dinickel silicide (Ni2Si) (Fm-3m, #225), (110) slab, slab thickness = 13.2 Å by GGA-PBE -> electron work function 4.9 eV [experiment: Ni2Si (Pnma): work function = 4.9 eV]
monoclinic molybdenum ditelluride, nanosheet, 3 layers thick by DFT-LDA -> electronic density of states near the Fermi level (within about 0.2 eV) 0.341 states/eV per atom
TiCo (Pm-3m) by GGA-PBEsol -> cell volume per atom 13 A^3/atom
K1 Li1 O8 Ti4 (F-43m, #216), neutral oxygen monovacancy (VO) (3-fold site), periodic cell with 28 atoms by vdW-DF-C09 -> electronic density of states near the Fermi level (within about 0.4 eV) 0.506 states/eV per atom